Y2H2O (P-3m1); r²SCAN; phonon-limited resistivity at 300 K along the best direction in r2SCAN 13.68 μΩ cm; ratio of the highest to the lowest resistivity by direction in r2SCAN 1.35; phonon-limited resistivity at 77 K by Ziman's formula in r2SCAN 1.45 μΩ cm; rise of the phonon-limited resistivity with temperature at 300 K in r2SCAN 0.423 % per K; Drude lifetime of the electrons at 300 K 16.1 fs; plasma energy in r2SCAN 4.29 eV
BiSbO3 (#160); HSE06; volume 22.7 Å³ per atom
CaRbI3 (#62); r²SCAN; density 3.84 g/cm³; energy above competing phases 10 meV/atom; cohesive energy 3.14 eV/atom
KAs4O6Br (#191); r2SCAN+rVV10; lowest optical vibration at Γ 34 cm⁻¹; highest vibration at Γ, with the longitudinal shift 810 cm⁻¹; least principal static permittivity 7.98
ThSe2 (P-62m); HSE06; calculated band gap 0.53 eV
TaLi2SbO6 (#146); r²SCAN; density 6.60 g/cm³; energy above competing phases 9 meV/atom; cohesive energy 5.46 eV/atom
CaSrAs2 (#189); r2SCAN+rVV10; density 4.07 g/cm³; energy above competing phases 0 meV/atom; cohesive energy 3.86 eV/atom
BiNaCl4 (#2); r2SCAN+rVV10; volume 25.5 Å³ per atom
Ba2KH2I3 (#139); r²SCAN; volume 34.5 Å³ per atom
NaSbO2 (#9); r²SCAN; volume 18.1 Å³ per atom
elpasolite LaNaCs2Cl6 (#225); r2SCAN+rVV10; density 3.28 g/cm³; energy above competing phases 17 meV/atom; cohesive energy 4.01 eV/atom [experiment: LaNaCs2Cl6 (elpasolite, Fm-3m): density 3.26 g/cm³ (single crystal, Ce-doped)]
Zr2CuCa3N4 (#160); r2SCAN+rVV10; net moment 0.00 μB per atom